With mBEEF, we obtain for SrCa₂TeSe₂ [Cm] (remark: doubtful: it includes the strain energy of another functional's geometry) a mixing enthalpy with respect to P3̄m1 SrCa₂Te₃ and P3̄m1 SrCa₂Se₃ of 25.38 meV per atom.